| formula | theory | density of states within about 0.2 eV of the Fermi energy [states/eV per atom] | mean magnitude of the group velocity on the Fermi surface [10⁵ m/s] |
|---|---|---|---|
| AlB2-type YSi₂ | r2SCAN meta-GGA | 0.573 | 7.256 |